DFT results

trigonal GaAl$_5$N$_6$ (space group P3m1) by HSE06@PBE => calculated widest gap near the Fermi level 4.850 eV, calculated gap between filled and empty levels 4.850 eV